First-principles data

Compound	Symmetry	Case	Functional	Result
AgCu5 (010)	#38	6.6 Å thin film	r2SCAN	average distance from each atom to its closest neighbor 2.451 angstrom; slab thickness between the outermost nuclei 5.636 angstrom; shortest interatomic distance d_min 2.379 angstrom
Pb3Se2Te (11-20)	#164	6.6 Å thin film	r2SCAN	average distance from each atom to its closest neighbor 2.968 angstrom; slab thickness between the outermost nuclei 4.661 angstrom; shortest interatomic distance d_min 2.861 angstrom
CaMgBi	-	(100)-oriented film, around 9 Å in thickness, indices relative to the ordered structure's axes, outermost Ca exchanged for Ba	PBEsol	average distance from each atom to its closest neighbor 3.146 angstrom; height difference Δz between the highest and lowest atoms 7.542 angstrom; nearest-neighbor distance between a substituted site and the rest of the film 3.384 angstrom
SrSnS2 (100)	#31	10.4 Å thin film	PBEsol	average distance from each atom to its closest neighbor 2.716 angstrom; slab thickness between the outermost nuclei 8.209 angstrom; shortest interatomic distance d_min 2.450 angstrom
FeCo3 (100)	#139	3.5 Å thin film	PBEsol	average distance from each atom to its closest neighbor 2.347 angstrom; slab thickness between the outermost nuclei 2.073 angstrom; shortest interatomic distance d_min 2.324 angstrom
TiV6Mn2	C2/m	(100) surface, 8.8 Å film	r2SCAN	average distance from each atom to its closest neighbor 2.409 angstrom; slab thickness between the outermost nuclei 7.465 angstrom; shortest interatomic distance d_min 2.225 angstrom
Ba2Pt2Al (11-20)	#166	8.7 Å thin film	r2SCAN	average distance from each atom to its closest neighbor 2.735 angstrom; slab thickness between the outermost nuclei 7.417 angstrom; shortest interatomic distance d_min 2.505 angstrom
LaIr (10-10)	#194	15.4 Å thin film	r2SCAN	average distance from each atom to its closest neighbor 2.859 angstrom; slab thickness between the outermost nuclei 13.76 angstrom; shortest interatomic distance d_min 2.733 angstrom
CdNiF4	Cmmm	(010) surface, 10.4 Å film	HSE06	average distance from each atom to its closest neighbor 2.058 angstrom; slab thickness between the outermost nuclei 9.475 angstrom; shortest interatomic distance d_min 1.971 angstrom
CaPtSi (010)	#62	6.5 Å thin film	r2SCAN	average distance from each atom to its closest neighbor 2.592 angstrom; slab thickness between the outermost nuclei 4.738 angstrom; shortest interatomic distance d_min 2.392 angstrom
CaPtP (11-20)	#187	22.1 Å thin film	r2SCAN	average distance from each atom to its closest neighbor 2.564 angstrom; slab thickness between the outermost nuclei 20.46 angstrom; shortest interatomic distance d_min 2.258 angstrom
Ti5Nb	Amm2	(010) surface, 8.2 Å film	r2SCAN	average distance from each atom to its closest neighbor 2.677 angstrom; slab thickness between the outermost nuclei 6.368 angstrom; shortest interatomic distance d_min 2.463 angstrom